Task: estimate the DFT (r2SCAN) result for orthorhombic BeK3H5 in Pnma.
Answer: r2SCAN electronic dielectric constant 2.58

Task: estimate the DFT (r2SCAN) result for orthorhombic LuSeBr in Pmmn.
Answer: r2SCAN electronic dielectric constant 4.85

Q: What does DFT (r2SCAN) give for CaCuP in P63/mmc?
A: The r2SCAN electronic dielectric constant is 11.47.

Q: What does DFT (r2SCAN) give for tetragonal RbICl4 in I4/mcm?
A: The r2SCAN electronic dielectric constant is 3.54.